A (110) slab of CuInAl in Fmmm, orthorhombic (4.4 Å thick) was studied in PBEsol, where its γ_surf equals 1.04 J/m².